Simulation summary

With GGA-PBEsol, we obtain for the (0 1 0) face of orthorhombic N2OSi2 (No. 36) (8.3 Å film) an ionization potential (IP) of 6.33 eV.

With PET-OMat-S (machine-learned potential), we obtain for tetragonal Mn2ZnAl intermetallic (No. 123) an elastic constant C44 of 106.4 GPa, a ν (Hill average) of 0.185, a longitudinal wave velocity of the polycrystalline aggregate of 5.816 km s⁻¹, a transverse elastic wave velocity in the polycrystal of 3.616 km s⁻¹ and an elastic-constant Debye temperature T_D of 500.2 K.